compound & case & theory & remark & N 1s binding energy (referenced to the vacuum level of the adsorbate-free surface, calibrated to one measured line) [eV] & N 1s core-level shift with respect to the substrate line [eV] \\
\hline
β-Si3N4(0001) with 6.0 NH2 and 6.0 NH per nm² & surface N atom (bonded to H and Si, and to Si of the adsorbate; donating an H bond to N; 0.1 Å above the adsorbate-free surface's top heavy atom) beside the adsorbed product of the step N-SiH(NMe2)2* + H → N-Si(NMe2)2* + H2 (earlier: SiH(NMe2)3 binds at N-H and loses NMe2 as HNMe2), coverage 0.67 per nm² & HSE06 ΔSCF on r2SCAN+rVV10 geometries & its lab check passed, but had no case like this; the product may have lower forms & 401.35 & 0.91 \\